MgZnO2:W (space group Pmc2₁) with W substituting 6.25% of Zn, [W_Zn] = 1.3×10²¹ cm⁻³, ordered alloy, periodic array of neutral dopants, at the undoped r2SCAN lattice, site symmetry 1, no spin-orbit coupling / LAK on r2SCAN geometries (remark: not checked against measurements; another form is close in energy, and other methods may prefer it) / theoretical mean energy of the 2nd-lowest majority-channel W d in-gap level relative to the valence band top: 2.38 eV / theoretical bottom of the second-lowest majority-spin W d level in the gap (above the valence band edge): 2.37 eV / theoretical top of the second-lowest majority-spin W d level in the gap (above the valence band edge): 2.40 eV / filling of the second majority-spin W d level in the gap, counted from the bottom: 100 % / share on W of the second-lowest majority-spin W d level in the gap: 66 %